Calculated properties

Al4GeO8 (space group C2/m), (001) surface, 15.2 Å film
functional: PBE+D3
E$_{vac}$ − E$_{CBM}$: 4.5 eV